According to rev-vdW-DF2, Sc(cyclo[CCHCHCHCH])Cp2 adsorbed on Sc/Si-terminated ScSi(010) (axes c < a < b) (remark: this method missed its lab check) has a formation energy (against Sc(s), CH4(g) and H2(g)) of 12.31 eV.